DFT results

According to ωB97M-V/SMD//B3LYP-D4, the intermediate in the aqueous cleavage of the Si-Si bond of SiH3-SiH3 (a cluster model of silicon) by HF (2 further explicit waters, etchant at 1 mol/L, associative path; at this point: adduct) has a Wiberg bond order between the central Si and the leaving Si of 0.81, a central Si atomic charge (IAO) of 0.73 e, an IAO partial charge of the leaving silicon atom of 0.20 e and a WBI(Si–F, new bond) of 0.35. According to ωB97M-V/SMD//B3LYP-D4, the second transition state in the aqueous oxidation of the Si-Si bond of SiH3-SiH3 (a cluster model of silicon) by HO2⁻ (1 further explicit water, etchant at 1 mol/L, multistep oxidation; at this point: Si-O forms, Si-Si breaks and O-O breaks) has a Wiberg bond order between the central Si and the leaving Si of 0.69, a central Si atomic charge (IAO) of 0.29 e, an IAO partial charge of the leaving silicon atom of 0.68 e and a Wiberg bond index of the forming Si–O bond of 0.17. At the ωB97M-V/SMD//B3LYP-D4 level, the second intermediate in the aqueous cleavage of the Si-Si bond of SiH-Si at a corner of a ten-atom cage cut from silicon and capped with H, as on a (111) face (a cluster model of silicon) by OH⁻ (3 further explicit waters, etchant at 1 mol/L, associative path; at this point: with the bond broken and a new group on the center) shows a Wiberg bond order between the central Si and the leaving Si of 0.36, a central Si atomic charge (IAO) of 0.58 e, an IAO partial charge of the leaving silicon atom of -0.17 e and a WBI(Si–O, new bond) of 0.56. According to ωB97M-V/SMD//B3LYP-D4, the aqueous-phase intermediate in Si-Si bond oxidation of cluster SiH(SiH3)2-SiH3 (silicon model) with H2O2 (4 further explicit waters, etchant at 1 mol/L, multistep oxidation; at this point: with the bond whole) has a Wiberg bond order between the central Si and the leaving Si of 0.96, a central Si atomic charge (IAO) of -0.01 e and an IAO partial charge of the leaving silicon atom of 0.51 e. According to ωB97M-V/SMD//B3LYP-D4, the first intermediate in the aqueous cleavage of the Si-Si bond of SiH2F-SiH3 (a cluster model of silicon) by F⁻ with NH4⁺ (3 further explicit waters, etchant at 1 mol/L, its parts already together, associative path; at this point: adduct) has a Wiberg bond order between the central Si and the leaving Si of 0.95, a central Si atomic charge (IAO) of 0.95 e and an IAO partial charge of the leaving silicon atom of 0.30 e. At the ωB97M-V/SMD//B3LYP-D4 level, the initial transition state for cleaving the Si-Si bond of SiF3-Si(OH)3 (cluster model of Si) with aqueous F⁻ (3 further explicit waters, etchant at 1 mol/L, associative path; at this point: Si-F forms) shows a Wiberg bond order between the central Si and the leaving Si of 0.79, a central Si atomic charge (IAO) of 1.54 e, an IAO partial charge of the leaving silicon atom of 1.54 e and a Wiberg bond index of the forming Si–F bond of 0.07. According to ωB97M-V/SMD//B3LYP-D4, the first transition state in the aqueous oxidation of the Si-Si bond of Si(OH)-Si at a corner of a ten-atom cage cut from silicon and capped with H, as on a (111) face (a cluster model of silicon) by H2SO5 (3 further explicit waters, etchant at 1 mol/L, its parts already together, multistep oxidation; at this point: Si-O forms and 2 H transfers) has a Wiberg bond order between the central Si and the leaving Si of 0.93, a central Si atomic charge (IAO) of 0.60 e, an IAO partial charge of the leaving silicon atom of 0.20 e and a Wiberg bond index of the forming Si–O bond of 0.26. According to ωB97M-V/SMD//B3LYP-D4, the first transition state of HF-induced aqueous scission of the Si-Si bond in Si(SiH3)(OH)2-SiH3, a silicon cluster model (4 further explicit waters, etchant at 1 mol/L, associative path; at this point: Si-F forms) has a Wiberg bond order between the central Si and the leaving Si of 0.94, a central Si atomic charge (IAO) of 1.08 e, an IAO partial charge of the leaving silicon atom of 0.36 e and a Wiberg bond index of the forming Si–F bond of 0.13. At the ωB97M-V/SMD//B3LYP-D4 level, the initial transition state for neutral hydrolysis of the Si-Si bond of Si(OH)3-SiF3 (cluster model of Si) in water (3 further explicit waters, in pure water, associative path; at this point: Si-O forms) shows a Wiberg bond order between the central Si and the leaving Si of 0.80, a central Si atomic charge (IAO) of 1.50 e, an IAO partial charge of the leaving silicon atom of 1.57 e and a Wiberg bond index of the forming Si–O bond of 0.19. According to ωB97M-V/SMD//B3LYP-D4, the first intermediate of Si-Si bond rupture in the silicon model cluster Si(SiH3)(OH)2-SiH3 by OH⁻ in water (2 further explicit waters, etchant at 1 mol/L, associative path; at this point: adduct) has a Wiberg bond order between the central Si and the leaving Si of 0.89, a central Si atomic charge (IAO) of 1.14 e and an IAO partial charge of the leaving silicon atom of 0.28 e. At the ωB97M-V/SMD//B3LYP-D4 level, the third transition state in the aqueous oxidation of the Si-Si bond of SiF3-SiH2PH2 (a cluster model of phosphorus-doped silicon) by H2O2 (3 further explicit waters, etchant at 1 mol/L, multistep oxidation; at this point: Si-O forms, Si-Si breaks, O-O breaks and H transfer) shows a Wiberg bond order between the central Si and the leaving Si of 0.64, a central Si atomic charge (IAO) of 1.77 e and an IAO partial charge of the leaving silicon atom of 0.29 e. According to ωB97M-V/SMD//B3LYP-D4, the second transition state in the aqueous cleavage of the Si-Si bond of SiH(OSiH3)(SiH3)-SiH3 (a cluster model of silicon's native oxide) by water (helped by H3PO4) (3 further explicit waters, etchant at 1 mol/L, associative path; at this point: Si-Si breaks) has a Wiberg bond order between the central Si and the leaving Si of 0.21, a central Si atomic charge (IAO) of 1.12 e and an IAO partial charge of the leaving silicon atom of -0.25 e.